crystal  symmetry  case  functional  remark  work function [eV]
Fe4Co4Ni5  I4/m  (100) surface, 4.5 Å film  DFT (PBEsol)  -  4.5
Sc2NiAl  -  (110) film, about 9 Å thick, with Mg for the outermost Al  hybrid DFT (HSE06)  doubtful: this k-mesh is coarse for a metal  4.0
RhPd4Ni4  -  (100) film, about 8 Å thick (on the ordered crystal's own axes), with Pt for the outermost Ni  hybrid DFT (HSE06)  doubtful  5.0
FeCo$_4$Ni$_8$  C2/m, monoclinic  (110) slab, 9.5 Å film  DFT (LDA)  -  4.6
BaMn$_2$PAs  I4mm, tetragonal  (100) slab, 3.8 Å film  DFT (PBEsol)  -  4.1
Co$_2$NiCu  P3m1, trigonal  (11-20) slab, 4.9 Å film  hybrid DFT (HSE06)  -  4.3
V$_3$Cr$_4$  R3m, rhombohedral  (11-20) slab, 4.0 Å film  DFT (r2SCAN)  -  4.6
Au$_3$Sb$_2$  R-3m, rhombohedral  (11-20) slab, 4.0 Å film  DFT (PBEsol)  -  4.6